Simulation summary

Formula  Symmetry  Method  Result
B2MoNiO6  R-3  r2SCAN+U  net moment 0.00 μB/atom
thallium lanthanum tin selenide (TlLaSn3Se5)  R3m  r2SCAN with the gap of HSE06, with independent particles  film's extinction coefficient k at 365 nm 2.67; film's refractive index n at 365 nm 3.49